Relaxed structures from a DFT study of a neutral Sn atom on Ga's site in clean GaAs(001)-β2(2×4)

They can include metastable forms and reference structures, such as a clean host or a free molecule. Learned potentials proposed many of the starting structures, and made any amorphous part.

A slab (As88Ga75H24Sn, net moment 1 μB), relaxed in r2SCAN+rVV10 with the first 56 atoms held:
188
Lattice="15.9741 0 0 0 15.9741 0 0 0 27.5" pbc="T T F"
H 0.833 0 6
H 3.16 0 6
H 7.154 0 6
H 8.82 0 6
H 11.147 0 6
H 15.141 0 6
H 3.16 3.994 6
H 4.827 3.994 6
H 7.154 3.994 6
H 11.147 3.994 6
H 12.814 3.994 6
H 15.141 3.994 6
H 0.833 7.987 6
H 3.16 7.987 6
H 7.154 7.987 6
H 8.82 7.987 6
H 11.147 7.987 6
H 15.141 7.987 6
H 3.16 11.981 6
H 4.827 11.981 6
H 7.154 11.981 6
H 11.147 11.981 6
H 12.814 11.981 6
H 15.141 11.981 6
As 1.997 0 6.994
As 5.99 0 6.994
As 9.984 0 6.994
As 13.977 0 6.994
As 1.997 3.994 6.994
As 5.99 3.994 6.994
As 9.984 3.994 6.994
As 13.977 3.994 6.994
As 1.997 7.987 6.994
As 5.99 7.987 6.994
As 9.984 7.987 6.994
As 13.977 7.987 6.994
As 1.997 11.981 6.994
As 5.99 11.981 6.994
As 9.984 11.981 6.994
As 13.977 11.981 6.994
Ga 1.997 1.997 8.406
Ga 5.99 1.997 8.406
Ga 9.984 1.997 8.406
Ga 13.977 1.997 8.406
Ga 1.997 5.99 8.406
Ga 5.99 5.99 8.406
Ga 9.984 5.99 8.406
Ga 13.977 5.99 8.406
Ga 1.997 9.984 8.406
Ga 5.99 9.984 8.406
Ga 9.984 9.984 8.406
Ga 13.977 9.984 8.406
Ga 1.997 13.977 8.406
Ga 5.99 13.977 8.406
Ga 9.984 13.977 8.406
Ga 13.977 13.977 8.406
As 12.007 1.944 9.821
As 0.019 2.022 9.831
As 4.009 1.954 9.831
As 8.009 2.012 9.819
As 0.019 5.958 9.82
As 4.015 6.028 9.813
As 8.002 5.961 9.806
As 12 6.033 9.819
As 4.009 9.936 9.83
As 12.009 9.95 9.816
As 0.018 9.994 9.831
As 7.998 10.052 9.799
As 0.021 13.947 9.817
As 4.018 14.016 9.812
As 8.008 13.954 9.816
As 12.002 14.023 9.815
Ga 7.989 8.013 11.149
Ga 4.03 4.003 11.193
Ga 8.075 3.992 11.232
Ga 12.058 3.987 11.171
Ga 0.036 7.965 11.245
Ga 0.107 11.976 11.245
Ga 4.046 11.987 11.186
Ga 12.05 11.989 11.181
Ga 0.058 15.964 11.229
Ga 8.063 15.962 11.229
Ga 0.095 3.998 11.262
Ga 4.077 7.968 11.289
Ga 12.104 7.996 11.273
Ga 8.111 12.003 11.262
Ga 4.102 15.958 11.283
Ga 12.104 15.964 11.296
As 9.997 8.098 12.521
As 10.078 3.918 12.589
As 6.052 3.982 12.595
As 14.038 4.013 12.629
As 2.088 11.999 12.646
As 6.063 11.977 12.595
As 14.05 11.984 12.6
As 2.077 4.022 12.663
As 2.052 7.939 12.673
As 14.056 7.941 12.741
As 6.08 7.982 12.678
As 10.109 12.027 12.653
As 2.073 15.939 12.659
As 10.07 15.937 12.673
As 6.097 15.966 12.688
As 14.082 15.952 12.716
Ga 2.112 2.004 14.01
Ga 10.071 1.98 14.048
Ga 6.068 5.946 14.035
Ga 2.106 9.988 14.006
Ga 6.077 10.012 14.046
Ga 10.054 10.026 14.012
Ga 14.063 10.018 14.044
Ga 6.083 2.022 14.054
Ga 14.068 2.034 14.055
Ga 2.03 13.95 14.125
Ga 6.083 13.934 14.051
Ga 14.067 13.915 14.102
Ga 10.143 13.96 14.141
Ga 14.105 5.92 14.179
Ga 2.028 5.962 14.168
Sn 10.294 6.022 14.17
As 0.139 2.029 15.399
As 12.053 2.043 15.443
As 0.132 10.021 15.393
As 4.083 10.024 15.448
As 8.078 10.033 15.448
As 12.034 9.969 15.41
As 4.089 2.038 15.455
As 8.082 2.044 15.461
As 4.094 5.926 15.473
As 8.022 5.907 15.512
As 4.084 13.916 15.463
As 8.085 13.906 15.467
As 0.037 13.924 15.594
As 12.139 13.93 15.612
As 0.059 5.935 15.674
As 12.377 5.905 15.926
Ga 15.85 0.08 16.828
Ga 4.084 7.981 16.761
Ga 8.099 7.99 16.767
Ga 4.083 15.965 16.762
Ga 8.102 15.961 16.761
Ga 12.334 0.085 16.859
Ga 15.829 8.112 16.873
Ga 15.92 3.826 17.05
Ga 4.154 3.976 16.98
Ga 8.046 3.955 17.016
Ga 12.389 8.129 16.974
Ga 12.239 11.843 16.984
Ga 15.924 11.864 16.991
Ga 4.14 11.965 16.968
Ga 8.036 11.964 16.98
Ga 12.332 3.776 17.176
As 2 0.002 18.111
As 10.188 -0.001 18.118
As 2.002 7.994 18.116
As 6.09 7.984 18.108
As 10.187 7.984 18.124
As 6.092 15.963 18.101
As 2.124 3.966 18.428
As 2.107 11.957 18.411
As 10.078 11.95 18.413
As 14.115 0.557 18.475
As 6.09 3.964 18.547
As 10.088 3.955 18.461
As 14.135 8.78 18.537
As 14.088 11.301 18.523
As 6.085 11.957 18.516
As 14.162 3.069 18.636
Ga 2.71 1.837 19.501
Ga 9.47 1.825 19.517
Ga 2.696 6.122 19.466
Ga 9.491 6.116 19.484
Ga 2.709 9.836 19.493
Ga 9.467 9.83 19.494
Ga 2.686 14.102 19.459
Ga 9.491 14.096 19.46
Ga 6.085 14.164 19.742
Ga 6.086 1.752 19.78
Ga 6.09 6.188 19.755
Ga 6.085 9.76 19.77
As 4.147 1.209 21.292
As 8.022 1.199 21.298
As 4.145 6.717 21.266
As 8.029 6.717 21.272
As 4.149 9.225 21.289
As 8.024 9.224 21.289
As 4.141 14.677 21.258
As 8.031 14.668 21.258

A slab (As88Ga75H24Sn, net moment 1 μB), relaxed in r2SCAN+rVV10 with the first 56 atoms held:
188
Lattice="15.9741 0 0 0 15.9741 0 0 0 27.5" pbc="T T F"
H 0.833 0 6
H 3.16 0 6
H 7.154 0 6
H 8.82 0 6
H 11.147 0 6
H 15.141 0 6
H 3.16 3.994 6
H 4.827 3.994 6
H 7.154 3.994 6
H 11.147 3.994 6
H 12.814 3.994 6
H 15.141 3.994 6
H 0.833 7.987 6
H 3.16 7.987 6
H 7.154 7.987 6
H 8.82 7.987 6
H 11.147 7.987 6
H 15.141 7.987 6
H 3.16 11.981 6
H 4.827 11.981 6
H 7.154 11.981 6
H 11.147 11.981 6
H 12.814 11.981 6
H 15.141 11.981 6
As 1.997 0 6.994
As 5.99 0 6.994
As 9.984 0 6.994
As 13.977 0 6.994
As 1.997 3.994 6.994
As 5.99 3.994 6.994
As 9.984 3.994 6.994
As 13.977 3.994 6.994
As 1.997 7.987 6.994
As 5.99 7.987 6.994
As 9.984 7.987 6.994
As 13.977 7.987 6.994
As 1.997 11.981 6.994
As 5.99 11.981 6.994
As 9.984 11.981 6.994
As 13.977 11.981 6.994
Ga 1.997 1.997 8.406
Ga 5.99 1.997 8.406
Ga 9.984 1.997 8.406
Ga 13.977 1.997 8.406
Ga 1.997 5.99 8.406
Ga 5.99 5.99 8.406
Ga 9.984 5.99 8.406
Ga 13.977 5.99 8.406
Ga 1.997 9.984 8.406
Ga 5.99 9.984 8.406
Ga 9.984 9.984 8.406
Ga 13.977 9.984 8.406
Ga 1.997 13.977 8.406
Ga 5.99 13.977 8.406
Ga 9.984 13.977 8.406
Ga 13.977 13.977 8.406
As 12.003 1.943 9.821
As 0.019 2.023 9.825
As 4.008 1.957 9.83
As 8.011 2.014 9.827
As 0.019 5.964 9.815
As 4.016 6.032 9.811
As 8.005 5.96 9.809
As 11.999 6.037 9.813
As 4.008 9.943 9.83
As 12.003 9.949 9.82
As 0.019 10.006 9.825
As 8.012 10.021 9.827
As 8.004 13.946 9.808
As 0.02 13.952 9.813
As 4.014 14.019 9.807
As 12 14.024 9.812
Ga 0.105 4 11.248
Ga 4.03 4.008 11.189
Ga 8.062 4 11.239
Ga 12.078 3.994 11.158
Ga 0.055 7.979 11.229
Ga 8.007 7.978 11.198
Ga 0.103 11.986 11.243
Ga 4.036 11.996 11.187
Ga 12.044 11.993 11.183
Ga 0.05 15.968 11.227
Ga 8.044 15.952 11.224
Ga 4.086 7.973 11.285
Ga 12.132 7.989 11.272
Ga 8.097 11.999 11.261
Ga 4.089 15.959 11.281
Ga 12.094 15.963 11.297
As 10.092 3.918 12.588
As 6.043 3.985 12.602
As 14.047 4.011 12.606
As 10.05 8.057 12.596
As 2.077 12.013 12.645
As 6.05 11.98 12.59
As 10.094 12.024 12.644
As 14.045 11.997 12.592
As 2.076 4.029 12.656
As 2.059 7.954 12.666
As 6.077 7.987 12.693
As 14.081 7.97 12.721
As 2.06 15.945 12.657
As 10.049 15.928 12.656
As 6.08 15.966 12.681
As 14.074 15.957 12.709
Ga 2.101 2.012 14.008
Ga 10.03 1.958 14.047
Ga 14.054 2.04 14.045
Ga 6.028 5.95 14.044
Ga 2.1 10.003 14.005
Ga 10.031 10.048 14.043
Ga 14.056 10.039 14.042
Ga 6.065 13.937 14.047
Ga 6.064 2.016 14.058
Ga 14.088 5.938 14.117
Ga 6.065 10.025 14.057
Ga 14.057 13.924 14.102
Ga 2.009 13.961 14.134
Ga 10.126 13.958 14.147
Ga 2.007 5.974 14.152
Sn 10.142 5.972 14.19
As 0.122 2.049 15.386
As 12.02 2.037 15.398
As 0.122 10.038 15.384
As 4.068 10.032 15.45
As 12.021 10.021 15.393
As 4.07 2.051 15.455
As 8.052 2.059 15.462
As 4.058 5.937 15.484
As 8.055 10.034 15.462
As 4.066 13.925 15.458
As 8.063 13.91 15.461
As 7.952 5.924 15.578
As 0.02 5.956 15.641
As 0.013 13.943 15.606
As 12.13 13.944 15.606
As 12.253 5.958 15.756
Ga 4.06 0.001 16.758
Ga 12.297 0.105 16.846
Ga 15.818 0.116 16.833
Ga 4.061 7.995 16.777
Ga 8.097 8.017 16.836
Ga 8.08 15.968 16.751
Ga 15.81 8.124 16.855
Ga 12.243 8.172 16.948
Ga 15.899 3.86 17.02
Ga 4.133 3.985 16.996
Ga 12.205 11.868 16.996
Ga 15.903 11.869 16.996
Ga 4.123 11.979 16.968
Ga 8.017 11.976 16.985
Ga 12.152 3.801 17.099
Ga 8.04 3.944 17.075
As 1.972 0.015 18.104
As 6.07 0.007 18.091
As 1.969 8 18.113
As 6.061 7.998 18.122
As 10.167 15.964 18.099
As 10.146 7.936 18.186
As 14.064 0.675 18.448
As 2.086 3.986 18.422
As 2.085 11.968 18.405
As 10.058 11.957 18.412
As 14.066 3.196 18.537
As 10.049 4.012 18.494
As 14.071 8.732 18.479
As 14.058 11.255 18.508
As 6.062 11.972 18.515
As 6.063 3.993 18.56
Ga 9.471 14.099 19.449
Ga 9.474 1.849 19.454
Ga 2.685 1.855 19.488
Ga 2.649 6.137 19.491
Ga 2.68 9.843 19.49
Ga 9.439 9.83 19.485
Ga 2.665 14.115 19.451
Ga 6.068 14.182 19.732
Ga 6.074 1.775 19.768
Ga 6.118 6.22 19.792
Ga 6.06 9.778 19.784
Ga 9.941 6.155 19.918
As 4.122 14.698 21.246
As 8.015 14.697 21.24
As 4.129 1.23 21.275
As 8.029 1.228 21.25
As 4.113 6.73 21.264
As 7.992 6.771 21.319
As 4.109 9.239 21.289
As 7.993 9.27 21.297

A slab (As88Ga75H24Sn, net moment 1 μB), relaxed in r2SCAN+rVV10 with the first 56 atoms held:
188
Lattice="15.9741 0 0 0 15.9741 0 0 0 27.5" pbc="T T F"
H 0.833 0 6
H 3.16 0 6
H 7.154 0 6
H 8.82 0 6
H 11.147 0 6
H 15.141 0 6
H 3.16 3.994 6
H 4.827 3.994 6
H 7.154 3.994 6
H 11.147 3.994 6
H 12.814 3.994 6
H 15.141 3.994 6
H 0.833 7.987 6
H 3.16 7.987 6
H 7.154 7.987 6
H 8.82 7.987 6
H 11.147 7.987 6
H 15.141 7.987 6
H 3.16 11.981 6
H 4.827 11.981 6
H 7.154 11.981 6
H 11.147 11.981 6
H 12.814 11.981 6
H 15.141 11.981 6
As 1.997 0 6.994
As 5.99 0 6.994
As 9.984 0 6.994
As 13.977 0 6.994
As 1.997 3.994 6.994
As 5.99 3.994 6.994
As 9.984 3.994 6.994
As 13.977 3.994 6.994
As 1.997 7.987 6.994
As 5.99 7.987 6.994
As 9.984 7.987 6.994
As 13.977 7.987 6.994
As 1.997 11.981 6.994
As 5.99 11.981 6.994
As 9.984 11.981 6.994
As 13.977 11.981 6.994
Ga 1.997 1.997 8.406
Ga 5.99 1.997 8.406
Ga 9.984 1.997 8.406
Ga 13.977 1.997 8.406
Ga 1.997 5.99 8.406
Ga 5.99 5.99 8.406
Ga 9.984 5.99 8.406
Ga 13.977 5.99 8.406
Ga 1.997 9.984 8.406
Ga 5.99 9.984 8.406
Ga 9.984 9.984 8.406
Ga 13.977 9.984 8.406
Ga 1.997 13.977 8.406
Ga 5.99 13.977 8.406
Ga 9.984 13.977 8.406
Ga 13.977 13.977 8.406
As 12.001 1.95 9.824
As 0.019 2.018 9.824
As 4.008 1.953 9.83
As 8.014 2.02 9.832
As 8.002 5.944 9.803
As 0.02 5.963 9.813
As 4.014 6.029 9.807
As 12.002 6.024 9.808
As 4.008 9.946 9.831
As 12 9.941 9.824
As 0.019 10.012 9.826
As 8.015 10.013 9.83
As 0.02 13.954 9.814
As 4.016 14.022 9.81
As 8.002 13.96 9.805
As 12.002 14.037 9.81
Ga 0.103 3.995 11.244
Ga 4.035 4.005 11.187
Ga 12.044 3.992 11.184
Ga 0.056 7.98 11.222
Ga 8.005 7.961 11.188
Ga 0.106 11.991 11.247
Ga 4.032 12 11.189
Ga 8.065 12.006 11.239
Ga 12.076 11.998 11.158
Ga 0.049 15.966 11.234
Ga 8.046 15.963 11.233
Ga 12.093 -0.001 11.304
Ga 8.097 3.998 11.262
Ga 4.083 7.971 11.276
Ga 12.132 7.972 11.265
Ga 4.092 15.96 11.29
As 2.076 4.024 12.647
As 6.05 3.984 12.59
As 10.094 4.008 12.645
As 14.045 4.005 12.594
As 10.05 7.835 12.584
As 6.045 11.99 12.604
As 14.047 12.014 12.604
As 10.094 12.142 12.589
As 2.06 7.958 12.659
As 6.075 7.974 12.681
As 14.081 7.965 12.712
As 2.077 12.019 12.655
As 2.06 15.942 12.664
As 6.084 15.969 12.694
As 10.051 15.95 12.67
As 14.072 15.954 12.718
Ga 2.099 2.012 14.008
Ga 10.029 2.012 14.026
Ga 14.048 2.043 14.045
Ga 6.059 5.94 14.043
Ga 2.102 10.002 14.004
Ga 6.025 10.012 14.033
Sn 10.029 9.997 14.022
Ga 14.098 10.037 14.019
Ga 6.07 2.029 14.062
Ga 14.063 5.928 14.104
Ga 2.007 5.971 14.135
Ga 6.071 13.946 14.073
Ga 14.045 13.935 14.135
Ga 10.129 5.917 14.172
Ga 2.007 13.964 14.153
Ga 10.134 14.014 14.209
As 0.119 2.047 15.383
As 12.012 2.028 15.392
As 0.135 10.039 15.393
As 4.069 2.043 15.451
As 8.06 2.037 15.463
As 4.065 5.936 15.458
As 8.057 5.911 15.461
As 4.06 10.043 15.461
As 12.129 10.035 15.48
As 4.068 13.929 15.477
As 8.063 13.916 15.498
As 12.14 5.945 15.615
As 0.013 5.953 15.613
As 7.943 10.054 15.55
As 0.008 13.947 15.628
As 12.134 13.961 15.665
Ga 4.063 0.006 16.782
Ga 8.073 7.946 16.778
Ga 4.057 7.987 16.755
Ga 15.82 8.105 16.836
Ga 8.103 15.97 16.812
Ga 12.238 0.149 16.915
Ga 15.805 0.132 16.851
Ga 12.305 8.056 16.89
Ga 12.204 3.859 17.002
Ga 15.897 3.872 17
Ga 4.121 3.988 16.969
Ga 8.015 3.972 16.987
Ga 15.903 11.866 17.015
Ga 4.133 11.989 16.996
Ga 12.158 11.896 17.103
Ga 8.044 12.034 17.087
As 1.965 0.013 18.111
As 6.07 0.006 18.113
As 1.973 8.004 18.106
As 6.059 7.991 18.102
As 10.163 7.981 18.11
As 10.145 15.929 18.179
As 2.083 3.981 18.405
As 10.055 3.967 18.415
As 2.087 11.982 18.421
As 14.057 0.721 18.463
As 14.054 3.246 18.513
As 6.059 3.984 18.517
As 14.076 8.683 18.463
As 14.066 11.216 18.528
As 10.052 12.017 18.502
As 6.062 12 18.563
Ga 9.436 1.836 19.486
Ga 2.677 1.855 19.487
Ga 2.664 6.127 19.453
Ga 9.469 6.105 19.456
Ga 2.685 9.85 19.483
Ga 9.471 9.854 19.454
Ga 2.637 14.132 19.501
Ga 6.062 6.19 19.741
Ga 6.061 1.784 19.776
Ga 6.076 9.776 19.763
Ga 6.109 14.221 19.801
Ga 9.932 14.164 19.917
As 4.116 6.718 21.25
As 8.013 6.717 21.241
As 8.028 9.223 21.247
As 4.109 1.259 21.286
As 7.988 1.291 21.3
As 4.13 9.225 21.269
As 4.105 14.726 21.272
As 7.987 14.766 21.326

A slab (As88Ga75H24Sn, net moment 1 μB), relaxed in r2SCAN+rVV10 with the first 56 atoms held:
188
Lattice="15.9741 0 0 0 15.9741 0 0 0 27.5" pbc="T T F"
H 0.833 0 6
H 3.16 0 6
H 7.154 0 6
H 8.82 0 6
H 11.147 0 6
H 15.141 0 6
H 3.16 3.994 6
H 4.827 3.994 6
H 7.154 3.994 6
H 11.147 3.994 6
H 12.814 3.994 6
H 15.141 3.994 6
H 0.833 7.987 6
H 3.16 7.987 6
H 7.154 7.987 6
H 8.82 7.987 6
H 11.147 7.987 6
H 15.141 7.987 6
H 3.16 11.981 6
H 4.827 11.981 6
H 7.154 11.981 6
H 11.147 11.981 6
H 12.814 11.981 6
H 15.141 11.981 6
As 1.997 0 6.994
As 5.99 0 6.994
As 9.984 0 6.994
As 13.977 0 6.994
As 1.997 3.994 6.994
As 5.99 3.994 6.994
As 9.984 3.994 6.994
As 13.977 3.994 6.994
As 1.997 7.987 6.994
As 5.99 7.987 6.994
As 9.984 7.987 6.994
As 13.977 7.987 6.994
As 1.997 11.981 6.994
As 5.99 11.981 6.994
As 9.984 11.981 6.994
As 13.977 11.981 6.994
Ga 1.997 1.997 8.406
Ga 5.99 1.997 8.406
Ga 9.984 1.997 8.406
Ga 13.977 1.997 8.406
Ga 1.997 5.99 8.406
Ga 5.99 5.99 8.406
Ga 9.984 5.99 8.406
Ga 13.977 5.99 8.406
Ga 1.997 9.984 8.406
Ga 5.99 9.984 8.406
Ga 9.984 9.984 8.406
Ga 13.977 9.984 8.406
Ga 1.997 13.977 8.406
Ga 5.99 13.977 8.406
Ga 9.984 13.977 8.406
Ga 13.977 13.977 8.406
As 0.019 2.024 9.825
As 4.008 1.959 9.83
As 8.014 2.026 9.832
As 12.001 1.955 9.825
As 8.002 5.945 9.806
As 0.02 5.963 9.814
As 4.016 6.03 9.81
As 12.002 6.023 9.809
As 4.009 9.941 9.831
As 12 9.936 9.824
As 0.019 10.005 9.826
As 8.015 10.007 9.83
As 0.02 13.954 9.813
As 4.015 14.021 9.807
As 8.002 13.96 9.803
As 12.002 14.037 9.808
Ga 4.038 4.008 11.194
Ga 12.042 3.995 11.191
Ga 0.056 7.975 11.228
Ga 8.009 7.958 11.197
Ga 0.108 11.987 11.24
Ga 4.03 11.997 11.182
Ga 8.062 12.003 11.23
Ga 12.079 11.995 11.15
Ga 0.05 15.971 11.228
Ga 8.043 15.965 11.224
Ga 12.095 0.002 11.298
Ga 0.101 4 11.251
Ga 8.099 4.001 11.27
Ga 4.087 7.969 11.285
Ga 12.13 7.969 11.272
Ga 4.089 15.962 11.282
As 6.052 3.991 12.601
As 14.042 4.015 12.603
As 10.051 7.828 12.597
As 2.077 12.014 12.649
As 6.043 11.985 12.593
As 14.05 12.004 12.595
As 10.093 12.134 12.577
As 6.08 -0.001 12.681
As 2.076 4.028 12.652
As 10.095 4.015 12.657
As 2.06 7.952 12.665
As 6.079 7.972 12.695
As 14.08 7.956 12.719
As 2.059 15.947 12.658
As 10.05 15.957 12.658
As 14.074 15.963 12.711
Ga 2.1 2.015 14.01
Ga 10.029 2.01 14.026
Ga 14.048 2.05 14.046
Ga 2.101 9.999 14.003
Ga 6.025 10.017 14.036
Sn 10.028 9.998 14.022
Ga 14.098 10.03 14.018
Ga 6.059 13.948 14.046
Ga 6.069 2.027 14.06
Ga 6.07 5.94 14.07
Ga 14.046 5.929 14.134
Ga 14.062 13.933 14.105
Ga 2.007 13.965 14.136
Ga 10.136 5.916 14.205
Ga 2.007 5.97 14.152
Ga 10.128 14.013 14.176
As 12.013 2.042 15.394
As 0.12 2.053 15.384
As 0.134 10.034 15.392
As 4.071 2.055 15.453
As 8.058 2.065 15.461
As 4.068 5.935 15.475
As 8.063 5.907 15.493
As 4.057 10.03 15.458
As 12.129 10.018 15.478
As 4.064 13.929 15.461
As 8.057 13.916 15.465
As 0.008 5.952 15.628
As 7.944 10.014 15.555
As 0.012 13.947 15.614
As 12.139 13.955 15.618
As 12.135 5.948 15.662
Ga 4.059 0.008 16.759
Ga 8.078 0.009 16.753
Ga 15.813 0.128 16.837
Ga 8.102 7.921 16.846
Ga 4.062 7.983 16.777
Ga 15.814 8.108 16.849
Ga 12.297 0.127 16.852
Ga 12.249 8.074 16.949
Ga 15.893 3.868 17.015
Ga 4.133 3.991 16.995
Ga 8.046 3.981 17.042
Ga 12.206 11.909 17.05
Ga 15.906 11.869 17.001
Ga 4.12 11.984 16.97
Ga 8.008 12.013 17.022
Ga 12.151 3.843 17.059
As 1.97 0.02 18.104
As 6.068 0.011 18.092
As 10.165 0.001 18.101
As 1.969 7.996 18.112
As 6.06 7.983 18.123
As 10.149 7.936 18.194
As 2.083 3.99 18.416
As 2.086 11.971 18.41
As 10.052 11.965 18.436
As 14.061 0.699 18.453
As 14.051 3.223 18.52
As 6.071 4.002 18.544
As 10.05 4.019 18.476
As 14.072 8.702 18.472
As 14.069 11.235 18.523
As 6.05 11.98 18.534
Ga 9.472 1.869 19.449
Ga 2.682 1.864 19.484
Ga 2.638 6.133 19.498
Ga 2.679 9.84 19.487
Ga 9.436 9.822 19.494
Ga 2.664 14.124 19.455
Ga 9.47 14.121 19.462
Ga 6.063 14.197 19.744
Ga 6.074 1.791 19.759
Ga 6.105 6.209 19.798
Ga 6.063 9.767 19.781
Ga 9.934 6.143 19.913
As 8.027 1.247 21.246
As 8.011 14.715 21.25
As 4.129 1.246 21.269
As 4.103 6.727 21.27
As 7.987 6.762 21.317
As 4.11 9.235 21.286
As 7.989 9.262 21.303
As 4.116 14.713 21.251

A slab (As88Ga75H24Sn, net moment 1 μB), relaxed in r2SCAN+rVV10 with the first 56 atoms held:
188
Lattice="15.9741 0 0 0 15.9741 0 0 0 27.5" pbc="T T F"
H 0.833 0 6
H 3.16 0 6
H 7.154 0 6
H 8.82 0 6
H 11.147 0 6
H 15.141 0 6
H 3.16 3.994 6
H 4.827 3.994 6
H 7.154 3.994 6
H 11.147 3.994 6
H 12.814 3.994 6
H 15.141 3.994 6
H 0.833 7.987 6
H 3.16 7.987 6
H 7.154 7.987 6
H 8.82 7.987 6
H 11.147 7.987 6
H 15.141 7.987 6
H 3.16 11.981 6
H 4.827 11.981 6
H 7.154 11.981 6
H 11.147 11.981 6
H 12.814 11.981 6
H 15.141 11.981 6
As 1.997 0 6.994
As 5.99 0 6.994
As 9.984 0 6.994
As 13.977 0 6.994
As 1.997 3.994 6.994
As 5.99 3.994 6.994
As 9.984 3.994 6.994
As 13.977 3.994 6.994
As 1.997 7.987 6.994
As 5.99 7.987 6.994
As 9.984 7.987 6.994
As 13.977 7.987 6.994
As 1.997 11.981 6.994
As 5.99 11.981 6.994
As 9.984 11.981 6.994
As 13.977 11.981 6.994
Ga 1.997 1.997 8.406
Ga 5.99 1.997 8.406
Ga 9.984 1.997 8.406
Ga 13.977 1.997 8.406
Ga 1.997 5.99 8.406
Ga 5.99 5.99 8.406
Ga 9.984 5.99 8.406
Ga 13.977 5.99 8.406
Ga 1.997 9.984 8.406
Ga 5.99 9.984 8.406
Ga 9.984 9.984 8.406
Ga 13.977 9.984 8.406
Ga 1.997 13.977 8.406
Ga 5.99 13.977 8.406
Ga 9.984 13.977 8.406
Ga 13.977 13.977 8.406
As 11.999 1.942 9.82
As 0.022 2.01 9.82
As 4.007 1.958 9.831
As 8.014 2.025 9.831
As 0.019 5.964 9.813
As 4.014 6.032 9.812
As 8.005 5.96 9.812
As 12 6.037 9.812
As 4.007 9.943 9.83
As 0.022 10.018 9.82
As 8.014 10.01 9.831
As 11.998 9.95 9.819
As 8.005 13.946 9.808
As 0.02 13.951 9.812
As 4.014 14.02 9.808
As 11.999 14.025 9.812
Ga 0.148 3.99 11.225
Ga 4.043 4.009 11.193
Ga 11.995 3.994 11.155
Ga 0.095 7.988 11.205
Ga 8.036 7.971 11.22
Ga 4.04 11.996 11.187
Ga 12.033 11.994 11.183
Ga 0.056 15.96 11.233
Ga 8.045 15.957 11.217
Ga 8.091 4.007 11.258
Ga 4.097 7.973 11.286
Ga 12.05 7.989 11.273
Ga 0.107 11.991 11.251
Ga 8.098 11.994 11.255
Ga 4.093 15.96 11.282
Ga 12.086 15.964 11.298
As 14.043 3.898 12.522
As 6.052 3.993 12.602
As 14.073 8.077 12.642
As 2.081 12.013 12.648
As 6.053 11.977 12.59
As 10.09 12.015 12.648
As 14.04 12.009 12.589
As 2.086 4.023 12.666
As 10.085 4.022 12.658
As 2.068 7.958 12.673
As 6.082 7.981 12.693
As 10.039 7.96 12.668
As 2.063 15.942 12.66
As 10.046 15.943 12.66
As 14.072 15.945 12.707
As 6.085 15.969 12.679
Ga 2.108 2.001 14.018
Ga 10.023 2.005 14.014
Ga 2.109 10.009 14.016
Ga 10.024 10.008 14.011
Ga 6.063 13.938 14.042
Ga 6.057 2.023 14.052
Ga 14.058 1.999 14.074
Sn 14.073 5.935 14.137
Ga 6.054 5.95 14.062
Ga 10.08 5.974 14.139
Ga 6.056 10.019 14.054
Ga 14.057 10.084 14.075
Ga 14.053 13.923 14.111
Ga 2.011 13.959 14.141
Ga 10.121 13.961 14.141
Ga 2.049 5.974 14.155
As 12.005 2.032 15.392
As 0.129 2.052 15.398
As 0.129 10.043 15.394
As 8.056 10.042 15.45
As 12.005 10.03 15.39
As 4.073 2.053 15.459
As 8.054 2.061 15.453
As 4.078 5.931 15.5
As 8.048 5.928 15.483
As 4.07 10.015 15.462
As 4.069 13.919 15.46
As 8.062 13.916 15.457
As 0.009 13.941 15.607
As 12.121 13.949 15.613
As 12.019 5.967 15.726
As 0.125 5.964 15.755
Ga 8.068 0.002 16.746
Ga 4.052 -0.001 16.752
Ga 15.821 0.111 16.837
Ga 4.032 7.979 16.811
Ga 8.062 7.995 16.768
Ga 12.292 0.111 16.854
Ga 12.291 8.159 16.905
Ga 15.887 8.18 16.937
Ga 4.091 3.984 17.024
Ga 7.994 3.986 17.004
Ga 12.206 11.871 17
Ga 15.914 11.875 17.008
Ga 4.117 11.97 16.967
Ga 8.008 11.979 16.976
Ga 0.003 3.81 17.103
Ga 12.199 3.822 17.054
As 6.065 0.007 18.088
As 10.153 0.015 18.103
As 6.064 7.992 18.111
As 10.147 8.003 18.123
As 1.968 15.968 18.102
As 1.998 7.946 18.191
As 10.038 3.983 18.436
As 2.086 11.959 18.412
As 10.048 11.968 18.411
As 14.06 0.679 18.45
As 14.059 3.203 18.545
As 2.105 4.011 18.488
As 6.055 3.999 18.545
As 14.064 8.73 18.488
As 14.055 11.256 18.511
As 6.066 11.971 18.512
Ga 2.669 14.102 19.446
Ga 9.44 1.849 19.494
Ga 2.669 1.852 19.454
Ga 9.501 6.137 19.517
Ga 2.705 9.834 19.49
Ga 9.443 9.85 19.501
Ga 9.465 14.116 19.455
Ga 6.064 14.182 19.729
Ga 6.056 1.782 19.758
Ga 6.019 6.217 19.782
Ga 6.069 9.772 19.773
Ga 2.198 6.153 19.912
As 4.122 14.699 21.239
As 8.007 14.698 21.248
As 4.11 1.229 21.25
As 7.995 1.23 21.278
As 8.014 6.728 21.27
As 4.147 6.768 21.315
As 8.013 9.237 21.295
As 4.148 9.269 21.301
